Ru3Ir (space group P6_3/mmc), (0001) face | r²SCAN | *H2O adsorption energy ΔE from r2SCAN: -0.61 eV | *NH3 adsorption energy ΔE from r2SCAN: -1.15 eV | r2SCAN adsorption energy difference (H2O minus NH3): 0.531 eV
ScZr2Ni (space group Cmcm), (010) face | r²SCAN | *H2O adsorption energy ΔE from r2SCAN: -0.93 eV | *NH3 adsorption energy ΔE from r2SCAN: -1.08 eV | r2SCAN adsorption energy difference (H2O minus NH3): 0.146 eV
Mg2Ni3Si (space group R-3m) | r²SCAN | *H2O adsorption energy ΔE from r2SCAN: -0.91 eV | *NH3 adsorption energy ΔE from r2SCAN: -1.07 eV | r2SCAN adsorption energy difference (H2O minus NH3): 0.157 eV